Formula; Symmetry; Case; Functional; Remark; Result
gas-phase EI fragmentation pathway GeH3(SiH3) + e⁻ → GeH2(SiH3) + H⁺ + 2e⁻; -; -; r2SCAN-D4//ωB97X-D3(BJ); not checked against measurements; reaction threshold energy from thermochemistry at 0 K 16.96 eV
intact O2 molecule in the interstitial space of amorphous In–Ga–Zn oxide (In/Ga/Zn = 1/3/2); -; at a void-edge site hosting molecular O2 (S = 1) at q = 0, neither O coordinated to a metal; HISS; "a learned potential made the glass; not checked against measurements, and a related check on crystals missed; one site in one model"; effective electron–electron correlation energy U 0.21 eV
otherwise clean (10-10) surface of wurtzite ZnO at an adsorbed hydrogen coverage of 8.9 atoms nm⁻²; -; A = 1.34 nm² per surface cell; r2SCAN+rVV10; from a provisional projection; "mean H-Zn ICOHP for added hydrogen bonded to 1 Zn -3.07 eV; ⟨ICOBI⟩(H–Zn), added H, CN_Zn = 1 0.56"
diamond-cubic Ge; Fd-3m; Al on Ge's site next to N on Ge's site, at the measured lattice, charge -2, atom: Al with 1 N at 1.87 Å and 3 Ge at 2.49 to 2.54 Å, part of the defect; r²SCAN; -; net Bader charge on Al in the ground state 2.00 e